Simulation summary

hcp Al, neutral O_i defect, supercell of 36 atoms / PBEsol / DOS near E_F (about ±0.4 eV) 0.402 states/eV per atom